First-principles data

- Ca-substituted InP (F-43m, In-site dopant fraction 6.25%, dopant concentration 1.2×10²¹ cm⁻³), neutral dopant repeated periodically, cell clamped at the dopant-free r2SCAN+rVV10 lattice, SO coupling ignored: LAK on r2SCAN geometries (remark: the same calculation in HSE06 missed its lab check) rise of the absorption edge (undoped host with as many holes in rigid bands) 0.461 eV, optical effective mass (undoped host with as many holes in rigid bands) 0.575 m_e, unscreened plasma energy (undoped host with as many holes in rigid bands) 1.71 eV